Computed values

DFT-PBE gives SrPbZr2O6 (Pmm2, #25) (remark: doubtful) an effective mass of electrons of 1.26 m0. SevenNet-l3i5 (machine-learned potential) gives CrFe2 (Fmmm, #69) (biaxial ε∥ = +1%, (001) plane) (remark: doubtful: it relaxed to a cell whose proportions differ from the given one's by over 8%) a strain-induced change in total energy of 2.602 meV atom⁻¹ and an average in-plane stress (σxx + σyy)/2 (tensile > 0) of 3.638 GPa.